Simulation summary

r2SCAN meta-GGA gives a (111)-oriented surface of cubic Rb2PoBr6 (Fm-3m) (6.2 Å film) a theoretical energy gap of 3.03 eV.